NaSr3Pd [I4mm] | hybrid DFT (HSE06) | enthalpy of formation: -0.26 eV/atom
InPdF6 [C2/m, no. 12] | rev-vdW-DF2 | enthalpy of formation: -1.83 eV/atom
P2SeS2O2 [C2/c, no. 15] | r2SCAN+D3(BJ) | enthalpy of formation: -0.23 eV/atom
CuBaPTe4 [I-4, no. 82] | PBEsol+D3(BJ) (remark: doubtful: it relaxed to a cell whose proportions differ from the given one's by over 8%) | enthalpy of formation: -0.29 eV/atom
SnCdCu2SeTe3 [Cm, no. 8] | vdW-DF3-opt1 (remark: doubtful: it includes the strain energy of another functional's geometry) | enthalpy of formation: -0.18 eV/atom
NbCs2Cl4I2 [I4/mmm, no. 139] | DFT (PBEsol) | enthalpy of formation: -1.53 eV/atom
GaCuSc2O5 [P3m1, no. 156] | r2SCAN+rVV10 | enthalpy of formation: -2.56 eV/atom
SnCd2PbS4 [Pmmm, no. 47] | optPBE-vdW | enthalpy of formation: -0.59 eV/atom